Within GGA-PBEsol, Ti-for-Al substitution at the NiAl(110)‖bcc-Ta(110) coincidence interface (one solute per 0.70 nm² of interface, lattice-matched at 2:3 surface cells with a 0° twist, mismatch strain of 0.1% and 0.1% taken up by Ta) (remark: the same calculation in r2SCAN missed its lab check; an idealized interface, with no sites tried inside the Ta; the conductor would break within itself first) is found to have a change in ideal work of separation per segregant atom, Rice-Wang thermodynamic model, segregant on the NiAl fracture surface (negative if embrittling) of -0.08 eV. SiH2IOCH3 + CH3OH → SiH2(OCH3)2 + HI (gas-phase protonolysis) was studied in PBE0-D3(BJ)//ωB97X-D3(BJ), where its ΔH_rxn at 298 K equals -16.0 kJ/mol. A Ga atom (bonded to 1 F at 2.02 Å and 3 As at 2.43 to 2.50 Å; bonded to the added F; 1.4 Å into the In0.5Ga0.5As from the interface) at a Ga dangling bond (backed by three As) with added F (charge 0; 0.6 Å into the In0.5Ga0.5As from the interface) in a stack of Al2O3/In0.5Ga0.5As(110) interface was studied in r2SCAN ΔSCF on HSE06 geometries (remark: atoms' shifts narrowly missed their lab check; one small model of the interface; the alloy is an ordered stand-in), where its Ga 2p core-level shift (CLS) from the mean binding energy inside the In0.5Ga0.5As in the absence of the defect equals 0.36 eV. Within PBEsol ΔSCF on r2SCAN+rVV10 geometries, a surface Co atom (bonded to 7 Si, and to Ti of the adsorbate; 0.7 Å below the adsorbate-free surface's top heavy atom) beside intact adsorbed Ti(OMe)4 on bare CoSi2(111), ending in a Si-Co-Si trilayer (coverage 0.91 per nm²) (remark: its lab check passed, but had no case like this) is found to have a Co 2p3/2 CLS relative to the substrate component of 0.27 eV. As on Si's site next to Cl on C's site in 4H-SiC (P63mc) (4H polytype, charge +1, spin 1/2, on the hexagonal site of C and the hexagonal site of Si, about Cs symmetry, nucleus: Si with 3 C at 1.83 Å and 1 Cl at 2.45 Å, with the most spin) was studied in PBEsol on HSE06 geometries (remark: the isotropic part lacks core polarization), where its isotropic hyperfine constant a(²⁹Si) equals -72.9 MHz and its axial spin-dipolar term b of the ²⁹Si A-tensor (A∥ = a_iso + 2b) equals -34.7 MHz. Decohesion at a (111) layer of silicon atoms substituting for iridium in cubic Ir (Fm-3m) (Γ_Si = 3.91 nm⁻² (1 per 4 primitive 2D cells), cell charge q = 0, cut between atomic planes spaced by 2.22 Å, post-cleavage state with Si on the geometry-optimized surface) was studied in r²SCAN, where its E_vac − EF (of the face with Si) equals 5.30 eV. The reaction Si-H + CH3OH → Si-OCH3 + H2 of one molecule with one Si-H bond in a-Si:H (10% H, H12Si108 cell) (one 1.5 Å Si–H bond picked for a low transition state, attacked Si bonded to H at 1.50 Å and Si at 2.32, 2.36 and 2.37 Å, leaving H bonded to 1 Si) was studied in r2SCAN+rVV10 (remark: barely checked against measurements; a learned potential made the glass; some cells of the glass have a lower form; probably about 0.2 eV too low, to judge by coupled cluster on molecules), where its ETS (vs. free gas + empty glass) equals 1.25 eV. Within HSE06, H interstitial defect in a low-density amorphous InGaZnO4 network (5.24 g cm⁻³) (mean over samples, EF = E_CBM, vs. ½H2) (remark: a learned potential made the glass; the activation energy is too high, to judge by measurements) is found to have a formation energy of the most stable site plus percolation barrier for migration, charge +1 of 0.34 eV. Ag migration by the vacancy mechanism in NbSi2 (P6222) (on Si's site, paired with a vacancy of Si) was studied in r²SCAN, where its Bader charge on Ag at the saddle point equals -0.51 e, its local magnetic moment on Ag in the transition state equals 0 Bohr magnetons, its relaxation volume at the saddle point equals 7.3 Å³, its shortest Ag-Si interatomic distance at the saddle point equals 2.58 Å and its shortest Ag-Nb interatomic distance at the saddle point equals 2.72 Å. Ru substituting for Al at the coincidence interface of NiAl(110) with Ru(0001) (one solute per 0.93 nm² of interface, lattice-matched at 8:15 surface cells with a 30° twist, mismatch strain of -0.2% and -2.2% taken up by Ru) was studied in r²SCAN (remark: this method missed its lab check; an idealized interface, with no sites tried inside the Ru; the conductor would break within itself first), where its change in ideal work of separation per segregant atom, Rice-Wang thermodynamic model, segregant on the NiAl fracture surface (negative if embrittling) equals 0.18 eV and its shift in the work of separation per unit interface area due to segregation, for cleavage leaving the solute on NiAl equals 0.03 J m-2. The band of the Ge-B stretch of BH2 bonded to Ge and Si (mixed with the twist of BH2 bonded to Ge and Si; one mode per cell) at the reacting site after the step BH3(g) + H* → BH2* + H2(g) (at a surface Ge atom next to Si) on H-capped (001) face of silicon with 2×1 periodicity (cell covering 2.4 square nanometres) was studied in r2SCAN+rVV10 (remark: the product may have lower forms), where its harmonic vibrational frequency equals 632 1/cm. Ti(CH3CH(CH3)O)4 adsorbed on Si/Ti-terminated Ti5Si3(0001) was studied in rev-vdW-DF2 (remark: this method missed its lab check on binding energies), where its harmonic Gibbs free energy of adsorption at 10 Pa and 200 °C equals -1.88 eV, its harmonic Gibbs free energy of adsorption at 10 Pa and 300 °C equals -1.50 eV and its harmonic Gibbs free energy of adsorption at 10 Pa and 400 °C equals -1.13 eV. An In atom (neighbours O at 1.99, 2.04, 2.08 and 2.14 Å; nearest metal Ga at 3.19 Å; 2.4 Å from the defect) at an O vacancy (charge +2; the missing O was bonded to 2 In and 1 Ga; nearest metals Ga at 2.1 Å, In at 2.3 Å, In at 2.4 Å, In at 3.4 Å and In at 3.6 Å) in a-In-Ga-O (cation ratio In:Ga = 2:1) was studied in HSE06 ΔSCF on r2SCAN geometries (remark: not checked against measurements; a learned potential made the glass; without the cell's charged background, about 0.2 eV higher per unit of positive charge), where its In 3d BE shift vs. mean In BE of the defect-free film equals 0.22 eV. Within LAK on r2SCAN geometries, a Zn atom (bonded to 4 O; 2.97 Å from the defect) at an O vacancy with one H 2.8 Å away (charge -1; as H on metal; the missing O was bonded to 2 In and 1 Zn; the metals nearest to the vacant site are In at 1.8 Å, Zn at 1.9 Å, In at 2.5 Å, Zn at 2.7 Å and In at 3.6 Å) in a-In-Zn-O (cation ratio In:Zn = 5:1) (remark: such values missed their lab check; a learned potential made the glass; it may ionize in a larger cell; metals trap two of the electrons, and in HSE06 such forms are almost never as stable as charge +1) is found to have a ⁶⁷Zn NQCC (C_Q) of 19.3 MHz. An O atom (neighbours Zn at 2.02 Å (which has 4 O), Zn at 2.03 Å (4 O), In at 2.10 Å (5 O), In at 2.23 Å (5 O)) in a-In-Zn-O (cation ratio In:Zn = 1:5) (defect-free quenched configuration #4, spectral broadening 1 eV, measured ZnO peak used as the energy calibration standard) was studied in LAK with a full core hole on r2SCAN geometries (remark: such values missed their lab check; a learned potential made the glass), where its rising-edge energy at 0.25 Mb in the O K-edge absorption spectrum equals 531.46 eV, its O K-edge XAS intensity-weighted average energy (IWAE, 528–548 eV) equals 538.51 eV, its location of the 1st of 4 maxima in the O K-edge absorption cross-section equals 532.8 eV, its O K-edge photoabsorption peak location (no. 2 of 4) equals 538.5 eV, its O K-edge XANES peak position (peak 3 of 4) equals 542.9 eV and its O K-edge NEXAFS peak position (4th of 4) equals 547.2 eV. One impact of a neutral 25 eV Ar atom on α-quartz SiO2(0001) with 9.7 geminal silanols per nm², after 6.3 exchanges per nm² of OH for F (incident along the normal, aimed at a point 0.1 Å from the highest Si atom, on a line that passes 1.10 Å from F 0.1 Å above the top and 1.50 Å from O 0.4 Å below the top, slab at 0 K, depths below the host's highest atom, negative above it) was studied in r2SCAN molecular dynamics (remark: the total energy wasn't well conserved; one trajectory, not a mean), where its ΔE_pot at 511.8 fs equals 4.70 eV. Within r²SCAN, a freestanding 0.49-nm-diameter nanowire oriented along the [2-1-10] direction of trigonal Pd2Al3 (P-3m1) (5 atoms/cell, cell formula Al3Pd2) (remark: partly reconstructed from the ideal cut) is found to have a g(EF), electronic density of states per atom at the Fermi level of 0.334 states/(eV atom). NO on P's site in free-standing monolayer phosphorene was studied in r2SCAN+rVV10 (remark: not checked against measurements), where its formation energy when neutral (from N2 gas, O2 gas and black P) equals -1.97 eV and its formation energy in the neutral charge state, P chemical potential taken from the monolayer, others from the pure elements equals -1.88 eV. the first intermediate in the aqueous cleavage of the Hf-O bond of Hf(OSiH3)2(OH)-OSiH3 (a cluster model of a silicate of Hf) by HCl (3 further explicit waters, etchant at 1 mol/L, its parts already together, a path on which the metal first binds the new group; at this point: with the bond whole and a new group other than water on the metal) was studied in ωB97M-V/SMD//B3LYP-D4, where its Hf-O Wiberg bond order (bond to the leaving group) equals 0.80, its IAO charge on the central Hf atom equals 1.60 e, its charge of the departing O atom in the intrinsic atomic orbital basis equals -0.93 e and its Wiberg bond index (WBI) for the new Hf-Cl bond equals 0.61. the half-cell reaction [VOF2(OH)(H2O)]⁻(aq) + H2O + H⁺(aq) + e⁻ ⇌ [VF2(OH)2(H2O)2]⁻(aq) in water was studied in ωB97M-V/C-PCM//B3LYP-D4 with no outer waters (remark: the same calculation in ωB97M-V/SMD missed its lab check), where its standard reduction potential on the SHE scale equals 0.10 V. A C atom (in C7H12NOZr; bonded to 3 H and N; one of 2 alike) of the adsorbed product of the step O-Zr(C5H5)(NMe2)2* + H2O → O-Zr(C5H5)(NMe2)(OH)* + HNMe2 (earlier: ZrCp(NMe2)3 binds at O-H and loses NMe2 as HNMe2) on (-111)-oriented monoclinic HfO2 after surface hydroxylation (2.3 × 10¹⁴ terminal and 2.3 × 10¹⁴ bridging OH groups/cm²) (surface coverage 0.76 nm⁻²) was studied in PBEsol ΔSCF on r2SCAN+rVV10 geometries (remark: its lab check passed, but had no case like this; the product may have lower forms), where its EB(C 1s) (adsorbate-free surface E_vac = 0, calibrated to one experimental line) equals 290.29 eV. An ordered monolayer of the amine C10H6F17N (R-NH2 → RNH2*, R = 1H,1H,2H,2H-perfluorodecyl) on uncoated MgO(100) substrate (molecules packed at 2.84 per nm², 1 to a cell) was studied in rev-vdW-DF2 (remark: this kind of calculation missed its lab check; such tilts were far too large), where its tilt angle of the tails relative to the surface normal equals 43 °. Within PBEsol on HSE06 geometries, a vanadium dopant on a Ga site in monoclinic Ga2O3 (charge +1, spin 1/2, on the Ga site with 6 O at a mean 2.00 Å, about Cs symmetry, nucleus: Ga with 6 O at 1.92 to 2.15 Å, 3.15 Å from the atom with the most spin, mean of 2 alike) is found to have an e²qQ/h for ⁶⁹Ga of 12.0 MHz and a local spin population from Voronoi analysis of 0.000 electrons. Within r2SCAN+rVV10, a parallel bilayer of H-WTe2 on ZrS2 sliding from AbC AbA to AbC BcB stacking (atomic planes listed from the bottom, A/B/C for anions, layers strained to share one in-plane unit cell) (remark: not checked against measurements; rough, as the gap is nearly or fully closed) is found to have a peak interlayer shear stress (out of AbC AbA stacking) of 421 MPa. Within HSE06 ΔSCF, an O atom (bonded to 2 Si at 1.60 Å with an angle of 134°; 3.0 Å from the defect's centre; 5.2 Å into the amorphous SiO2 from the other interface) at interstitial H (charge -1; 6.0 Å into the amorphous SiO2 from the interface) in a stack of SiO2 on Si(111) (remark: atoms' shifts narrowly missed their lab check; one small model of the interface) is found to have a ΔBE (O 1s, same atom, with defect minus without) of -0.73 eV. The reaction PH3(g) → PH2* + H* (dissociative adsorption; PH2 goes to the Ga atom and H to the Sb atom) at two bonded surface atoms (bare Ga and bare Sb) on clean (110)-oriented GaSb surface (cell cross-section 1.58 nm² parallel to the surface) was studied in transition-state theory on ωB97M-V//r2SCAN+rVV10 (remark: r2SCAN+rVV10 missed its lab check on barriers), where its log10 r (r in s⁻¹ per free site), from the gas phase at 1 Torr and 400 °C equals -4.2, its log10 r (r in s⁻¹ per free site), from the gas phase at 1 Torr and 550 °C equals -2.9, its log10 r (r in s⁻¹ per free site), from the gas phase at 1 Torr and 700 °C equals -1.9, its log10[k(400 °C)/s⁻¹], starting from the adsorbed state equals 0.6, its log10[k(550 °C)/s⁻¹], starting from the adsorbed state equals 2.9 and its log10[k(700 °C)/s⁻¹], starting from the adsorbed state equals 4.4. Within rev-vdW-DF2, the N(CH3)3 adsorbate on the Al/Ru-terminated RuAl(110) facet (remark: this method missed its lab check) is found to have a ΔE_ads (negative for stable adsorption) of -1.11 eV and a formation energy w.r.t. CH4(g) + NH3(g) + H2(g) of 1.51 eV. Ga migration by the vacancy mechanism in Ti3SiC2 (P63/mmc) (on Si's site, paired with a vacancy of Si) was studied in PBEsol on r2SCAN geometries (remark: the same calculation in r2SCAN missed its lab check; diffusion in real samples may be far faster), where its activation energy of diffusion with equilibrium vacancies, referenced to bulk Si equals 3.39 eV. an adsorbed Cl atom on Co/Si-terminated CoSi(100) in the presence of preadsorbed Si (13.7 atoms nm⁻²) (1.17 nm² of surface per periodic cell) was studied in r2SCAN+rVV10//rev-vdW-DF2 (remark: the same calculation in rev-vdW-DF2 missed its lab check on clean surfaces; the slab's lower magnetic state isn't used), where its ΔE_ads (negative for stable adsorption) equals -3.76 eV and its change in adsorption energy relative to the clean surface (positive = weaker binding) equals -0.21 eV. a single Zr adatom on the Al(111) surface was studied in RPBE (remark: the same calculation in r2SCAN+rVV10 missed its lab check on barriers), where its lowest hopping diffusion barrier equals 0.089 eV. Within r²SCAN, an ordered alloy with carbon at a site fraction x = 1/16 on the germanium sublattice of Ge (Fd-3m) (cell formula Ge15C, SG F-43m, charge 0, shear plane (111), shear direction [11-2], other σij = 0) is found to have a d(Ge–Ge) (most elongated Ge–Ge bond, shear strain γ = 0%) of 2.493 Å, a d(Ge–Ge) (most elongated Ge–Ge bond, shear strain γ = 1.4%) of 2.497 Å, a d(Ge–Ge) (most elongated Ge–Ge bond, shear strain γ = 3.5%) of 2.502 Å, a d(Ge–Ge) (most elongated Ge–Ge bond, shear strain γ = 7%) of 2.512 Å, a d(Ge–Ge) (most elongated Ge–Ge bond, shear strain γ = 10.5%) of 2.525 Å and a d(Ge–Ge) (most elongated Ge–Ge bond, shear strain γ = 14%) of 2.541 Å. Within HSE06, Co on Ge's site in rutile GeO2 (P42/mnm) (charge -2, spin 3/2, about D2h symmetry, nucleus: Co with 6 O at 2.01 Å, part of the defect and with the most spin) (remark: transition-metal guests' couplings missed their lab check; the orbital term is left out, and may be large) is found to have a smallest-magnitude principal value of the ⁵⁹Co hyperfine tensor of -123 MHz, a ⁵⁹Co principal A value (middle by magnitude) of -153 MHz, a ⁵⁹Co A-tensor principal component (largest in magnitude) of -236 MHz and a core-polarisation part of A_iso(⁵⁹Co) of -231 MHz.